First-principles data

* Ti2V10W3Ag5 (space group P4/nmm): r2SCAN meta-GGA formation energy -0.03 eV/atom
* ThSb3N (space group P2_1/m, monoclinic): r2SCAN+rVV10 formation energy -0.81 eV/atom
* GaNi12Te20Cl3 (space group P-3m1, trigonal): r2SCAN+rVV10 formation energy -0.33 eV/atom
* TaSe3 (space group P2_1/m, monoclinic): r2SCAN+D4 formation energy -0.75 eV/atom
* Hf9In4N6 (space group P-3m1, trigonal): r2SCAN meta-GGA formation energy -1.29 eV/atom
* Os3Ir (space group P63/mmc): r2SCAN meta-GGA formation energy -0.01 eV/atom
* MoHf15C16 (space group Im-3m, cubic): r2SCAN meta-GGA formation energy -1.01 eV/atom
* Hf5As2N4 (space group R-3m, rhombohedral): r2SCAN meta-GGA formation energy -1.46 eV/atom
* TiTl2O3 (space group P2_1, monoclinic): r2SCAN meta-GGA formation energy -2.05 eV/atom
* CsTi3Bi5 (space group P6/mmm): r2SCAN+rVV10 formation energy -0.39 eV/atom
* Ra2CdO3 (space group Pnma): r2SCAN+rVV10 formation energy -2.18 eV/atom
* TcRe4C3 (space group P3m1, trigonal): r2SCAN meta-GGA formation energy -0.04 eV/atom
* NaSr2Ir6Be2B4 (space group Fddd): r2SCAN meta-GGA formation energy -0.53 eV/atom
* AgPt2B (space group P6_3/mmc, hexagonal): r2SCAN meta-GGA formation energy -0.15 eV/atom
* V9Hg2B16 (space group Immm): r2SCAN meta-GGA formation energy -0.66 eV/atom
* Ti5GeC2N2 (space group P63/mmc): r2SCAN meta-GGA formation energy -1.36 eV/atom
* Ca2MgHg3O6 (space group P63/mcm): r2SCAN meta-GGA formation energy -1.83 eV/atom
* Ga5O6(BO3) (space group Cmc21): HSE06 hybrid DFT formation energy -2.06 eV/atom
* KGe3TaO9 (space group P-6c2, hexagonal): r2SCAN meta-GGA formation energy -2.21 eV/atom
* SnMg2Se2I2 (space group R-3m, rhombohedral): r2SCAN+rVV10 formation energy -1.03 eV/atom
* Mg39PbO40 (space group P-1, triclinic): r2SCAN meta-GGA formation energy -2.91 eV/atom
* ZnHgMg30Se31 (space group Cm, monoclinic): r2SCAN+rVV10 formation energy -1.39 eV/atom
* Mn5Si3-type Y5Si3: revTPSS formation energy -0.81 eV/atom
* BiKTe2 (space group Fd-3m, cubic): r2SCAN meta-GGA formation energy -0.72 eV/atom
* Ni12LiCsSb2O18 (space group P-1, triclinic): r2SCAN+U formation energy -1.40 eV/atom
* Ca3N2 (space group C2/m, monoclinic): r2SCAN meta-GGA formation energy -0.88 eV/atom [lab value: Ca3N2 (Ia-3): formation enthalpy -431 kJ/mol (298 K)]
* W3VLiS8 (space group P6_3/mmc, hexagonal): r2SCAN meta-GGA formation energy -1.03 eV/atom
* HfH2TeO6 (space group P1, triclinic): r2SCAN+D4 formation energy -1.85 eV/atom
* Ca7Mn8Si17O48 (space group P1): r2SCAN+U formation energy -2.97 eV/atom
* SnThLi3As3 (space group R-3m, rhombohedral): r2SCAN+rVV10 formation energy -0.91 eV/atom
* LiSbO3 (space group R-3, rhombohedral): r2SCAN+rVV10 formation energy -1.87 eV/atom
* RuAl3O6 (space group R3, rhombohedral): r2SCAN meta-GGA formation energy -2.62 eV/atom